When a single W adatom on Al(111) with W in a quarter of its top layer is calculated with transition-state theory on RPBE (remark: not checked against measurements; the adatom is partly embedded, or the surface buckles under it; the added element's arrangement is assumed; the prefactor is assumed, and may be tenfold off), the kex per path, adatom ↔ surface atom (T = 25 °C) is 12000 s⁻¹, the kex per path, adatom ↔ surface atom (T = 100 °C) is 830000 s⁻¹, the kex per path, adatom ↔ surface atom (T = 250 °C) is 1.2e+08 s⁻¹ and the kex per path, adatom ↔ surface atom (T = 400 °C) is 1.9e+09 s⁻¹.

When a lone Nb ad-atom on Pt(100) is calculated with transition-state theory on PBEsol with r2SCAN+rVV10's prefactor (remark: the same calculation in r2SCAN+rVV10 missed its lab check on barriers; the adatom is metastable, as it's lower once it enters or rearranges the surface; the prefactor is assumed, and may be tenfold off), the kex per path, adatom ↔ surface atom (T = 25 °C) is 2.7e+06 s⁻¹, the kex per path, adatom ↔ surface atom (T = 100 °C) is 4.6e+07 s⁻¹, the kex per path, adatom ↔ surface atom (T = 250 °C) is 1.1e+09 s⁻¹ and the kex per path, adatom ↔ surface atom (T = 400 °C) is 6.7e+09 s⁻¹.

When a single tungsten adatom on Cu(111) whose surface layer is a quarter Au is calculated with transition-state theory on PBEsol with r2SCAN+rVV10's prefactor (remark: not checked against measurements; the added element's arrangement is assumed; the prefactor is assumed, and may be tenfold off), the kex per path, adatom ↔ surface atom (T = 25 °C) is 2.5 s⁻¹, the kex per path, adatom ↔ surface atom (T = 100 °C) is 580 s⁻¹, the kex per path, adatom ↔ surface atom (T = 250 °C) is 290000 s⁻¹ and the kex per path, adatom ↔ surface atom (T = 400 °C) is 9.2e+06 s⁻¹.